{"compound": "CdCsN3O6", "space_group": "R3", "system": "S-for-N substitution (S_N), 8.33% S substitution", "method": "DFT-LDA", "net spin moment of the cell [μB]": 1, "largest spin moment on one atom [μB]": 0.438}
{"compound": "In3PAs2", "space_group": "P3m1", "system": "neutral In vacancy (site 3 of 6), 48-atom cell", "method": "SCAN+rVV10", "remark": "doubtful: the moment doesn't fit the electron count, so bands are partly filled on this k-mesh", "net spin moment of the cell [μB]": 0.557, "largest spin moment on one atom [μB]": 0.092}
{"compound": "YSeF", "space_group": "P4/nmm", "system": "neutral F vacancy, 24-atom cell", "method": "DFT-LDA", "remark": "doubtful", "net spin moment of the cell [μB]": 0.111, "largest spin moment on one atom [μB]": 0.027}
{"compound": "nickel tungsten oxide (NiWO4)", "space_group": "P2/c", "system": "P-for-O substitution (P_O) (next to 1 Ni and 2 W), substituted fraction x = 1/16", "method": "optPBE-vdW", "remark": "not the ground state", "net spin moment of the cell [μB]": 6.92, "largest spin moment on one atom [μB]": 1.428}
{"compound": "Al6GaP4As3", "space_group": "Imm2", "system": "Ge-for-P substitution (Ge_P) (site 2 of 2), substituted fraction x = 1/8", "method": "GGA-PBEsol", "remark": "doubtful", "net spin moment of the cell [μB]": 0.191, "largest spin moment on one atom [μB]": 0.032}
{"compound": "Cd3BeTe4", "space_group": "I-42m", "system": "Au-for-Cd substitution (Au_Cd) (site 1 of 2), substituted fraction x = 1/15", "method": "DFT-LDA", "remark": "doubtful", "net spin moment of the cell [μB]": 0.002, "largest spin moment on one atom [μB]": 0.000}
{"compound": "Al5GaN6", "space_group": "Amm2", "system": "neutral vacancy on the N sublattice (V_N) (site 5 of 6), periodic cell with 48 atoms", "method": "SCAN+rVV10", "net spin moment of the cell [μB]": 0.999, "largest spin moment on one atom [μB]": 0.070}
{"compound": "2H-SiC", "space_group": "P63mc", "system": "Ir substituting for Si, 4.17% Ir", "method": "r²SCAN", "net spin moment of the cell [μB]": 1, "largest spin moment on one atom [μB]": 0.275}
{"compound": "SnVS4", "space_group": "Imma", "system": "neutral vacancy on the vanadium sublattice (v_V), periodic cell with 36 atoms", "method": "r²SCAN", "net spin moment of the cell [μB]": 0.998, "largest spin moment on one atom [μB]": 0.916}
{"compound": "Sr3NiPtO6", "space_group": "R-3c", "system": "neutral Sr vacancy, 44-atom cell", "method": "HSE", "net spin moment of the cell [μB]": 8, "largest spin moment on one atom [μB]": 2.035}
{"compound": "CuCo3S8", "space_group": "R-3", "system": "Ni-for-Co substitution (Ni_Co), substituted fraction x = 1/6", "method": "HISS", "remark": "doubtful", "net spin moment of the cell [μB]": 5}
{"compound": "strontium thioaluminate (SrAl2S4)", "space_group": "Cccm", "system": "Zn-for-Al substitution (Zn_Al), substituted fraction x = 1/12", "method": "r²SCAN", "remark": "doubtful", "net spin moment of the cell [μB]": 0.500, "largest spin moment on one atom [μB]": 0.103}
{"compound": "AlGa3Cu4O8", "space_group": "P-3m1", "system": "N-for-O substitution (N_O) (site 1 of 4), 12.5% N substitution", "method": "DFT-LDA", "remark": "doubtful: the moment doesn't fit the electron count, so bands are partly filled on this k-mesh", "net spin moment of the cell [μB]": 0.577, "largest spin moment on one atom [μB]": 0.266}
{"compound": "ferroelectric alpha-K2ZnBr4", "space_group": "P21", "system": "neutral Br vacancy (site 4 of 4), 28-atom cell", "method": "GGA-PBEsol", "net spin moment of the cell [μB]": 0.999, "largest spin moment on one atom [μB]": 0.239}
{"compound": "2H-tungsten(IV) telluride", "system": "Ru-for-W substitution (Ru_W), 25% Ru substitution", "method": "LC-ωPBE", "remark": "doubtful", "net spin moment of the cell [μB]": 0.250, "largest spin moment on one atom [μB]": 0.232}
{"compound": "GaIn3Se4", "space_group": "P-6m2", "system": "Sb-for-Se substitution (Sb_Se) (site 1 of 4), substituted fraction x = 1/24", "method": "DFT-LDA", "remark": "doubtful", "net spin moment of the cell [μB]": 0.005, "largest spin moment on one atom [μB]": 0.000}
{"compound": "Rh2MnS4", "space_group": "I41/amd", "system": "Pt-for-Rh substitution (Pt_Rh), substituted fraction x = 1/8", "method": "GGA-PBEsol", "remark": "doubtful", "net spin moment of the cell [μB]": 0.003, "largest spin moment on one atom [μB]": 3.534}
{"compound": "alpha-uranic oxide", "space_group": "P-3m1", "system": "neutral vacancy on the U sublattice (V_U), periodic cell with 36 atoms", "method": "GGA-PBEsol", "net spin moment of the cell [μB]": 6, "largest spin moment on one atom [μB]": 0.578}
{"compound": "K2BaThS4", "space_group": "P2/m", "system": "Sb substituting for S (next to 2 Ba, 3 K and 1 Th), 1 in 16", "method": "GGA-PBEsol", "net spin moment of the cell [μB]": 1, "largest spin moment on one atom [μB]": 0.495}
{"compound": "SrCrF5", "space_group": "C2/c", "system": "neutral F vacancy (site 1 of 3), 28-atom cell", "method": "r²SCAN", "net spin moment of the cell [μB]": 13, "largest spin moment on one atom [μB]": 2.770}
{"compound": "thallium trichlorostannate (TlSnCl3)", "space_group": "R3c", "system": "Bi-for-Sn substitution (Bi_Sn), substituted fraction x = 1/6", "method": "optPBE-vdW", "remark": "doubtful: the moment doesn't fit the electron count, so bands are partly filled on this k-mesh", "net spin moment of the cell [μB]": 0.779, "largest spin moment on one atom [μB]": 0.247}
{"compound": "SnAt2", "system": "In-for-Sn substitution (In_Sn) in a sheet, substituted fraction x = 1/12", "method": "GGA-PBEsol", "net spin moment of the cell [μB]": 1, "largest spin moment on one atom [μB]": 0.295}
{"compound": "Tl3CO3F", "space_group": "P63/m", "system": "B-for-C substitution (B_C), substituted fraction x = 1/4", "method": "vdW-DF-C09", "remark": "doubtful: the moment doesn't fit the electron count, so bands are partly filled on this k-mesh", "net spin moment of the cell [μB]": 0.875, "largest spin moment on one atom [μB]": 0.204}
{"compound": "α-tellurium(IV) oxide", "space_group": "P41212", "system": "Ag-for-Te substitution (Ag_Te), substituted fraction x = 1/16", "method": "r2SCAN+rVV10", "net spin moment of the cell [μB]": 1, "largest spin moment on one atom [μB]": 0.114}
{"compound": "strontium zincate (SrZnO2)", "space_group": "P3121", "system": "neutral vacancy on the Sr sublattice (V_Sr), periodic cell with 36 atoms", "method": "r2SCAN+D3(BJ)-ATM", "net spin moment of the cell [μB]": 1.999, "largest spin moment on one atom [μB]": 0.171}
{"compound": "VTaO5", "space_group": "Pnma", "system": "Ge-for-O substitution (Ge_O) (site 3 of 4), substituted fraction x = 1/20", "method": "r²SCAN", "net spin moment of the cell [μB]": 2}
{"compound": "Y3AlO6", "space_group": "Cmc21", "system": "Co substituting for Al, 1 in 4", "method": "r²SCAN", "net spin moment of the cell [μB]": 4, "largest spin moment on one atom [μB]": 2.811}
{"compound": "CaAgF3", "space_group": "R3c", "system": "neutral Ag-on-Ca antisite, 30-atom cell", "method": "GGA-PBEsol", "net spin moment of the cell [μB]": 1, "largest spin moment on one atom [μB]": 0.307}
{"compound": "rhombohedral dibismuth triselenide", "system": "vanadium-for-Bi substitution, substituted fraction x = 1/14", "method": "r²SCAN", "net spin moment of the cell [μB]": 2}
{"compound": "lithium hexafluorohafnate (Li2HfF6)", "space_group": "P-31m", "system": "neutral interstitial N atom (N_i), periodic cell with 27 atoms", "method": "DD-PBE0", "remark": "doubtful: a missing or small moment may come from starting with too little spin, or none", "net spin moment of the cell [μB]": 1, "largest spin moment on one atom [μB]": 0.659}
{"compound": "In2AcRbBr6", "space_group": "R3", "system": "Zn-for-In substitution (Zn_In) (site 1 of 2), substituted fraction x = 1/6", "method": "GGA-PBEsol", "net spin moment of the cell [μB]": 1, "largest spin moment on one atom [μB]": 0.325}
{"compound": "CoUBa2O6", "space_group": "Fm-3m", "system": "W-for-U substitution (W_U), substituted fraction x = 1/4", "method": "PBEsol+SOC", "net spin moment of the cell [μB]": 11.85, "largest spin moment on one atom [μB]": 2.479, "largest orbital moment on one atom, in size [μB]": 0.241}